Computed values

When Ti$_{6}$Ga$_{2}$C(111) surface in Fm$\bar{3}$m (thickness t = 14.0 Å) is calculated with GGA-PBEsol, the DOS within ~0.2 eV of E$_{F}$ is 1.350 states/eV per atom and the maximum spin magnetic moment on a single atom is 0.394 μ_B.
We ran DFT-LDA on Mg$_{2}$Sc$_{3}$Cu in P4/mmm and found that its DOS within ~0.2 eV of E$_{F}$ is 1.015 states/eV per atom.